crystal & space group & system & method & calculated band gap Eg [eV] \\
\hline
PH4Br (phosphonium bromide) & P4/nmm & [100], [001] shear strain component = +3% & DD-r²SCANH & 6.54 \\